First-principles data

When strontium nickel germanide (SrNi2Ge) (R-3m) is calculated with PBEsol, the B0 is 80 GPa. We ran PET-OMat-S (machine-learned potential) on the In-Sn-Bi compound InSnBi (I4mm) and found that its B0 is 43 GPa. When SrCaNCl (R3m) is calculated with PET-OMAD-S (machine-learned potential), the B0 is 55 GPa. When scandium tin silicide (Sc6Sn2Si) (P-62m) is calculated with PBEsol, the B0 is 80 GPa. When BaIn2Po4 (I422) is calculated with PET-MAD-S 1.6 (machine-learned potential), the B0 is 21 GPa. When Sc8Pt4Cu2ZnCd (P2/m) is calculated with PBEsol, the B0 is 121 GPa. When the Ca-Rh-Ir-Sn compound CaRhIrSn2 (P4/nmm) is calculated with PBEsol, the B0 is 115 GPa. When ordered Hf0.2Zr0.4Ti0.4N (I4mm) is calculated with PBEsol, the B0 is 275 GPa. We ran PET-OMAD-S (machine-learned potential) on Al8N2P4SbAs (Fmm2) and found that its B0 is 90 GPa. We ran PET-OMAD-S (machine-learned potential) on NbRhAl2 (P4/mmm) and found that its B0 is 163 GPa. When CaTaNO2 (Pmc21) is calculated with PBEsol, the B0 is 160 GPa. We ran PBEsol on Mo10B4AsP (I422) and found that its B0 is 289 GPa.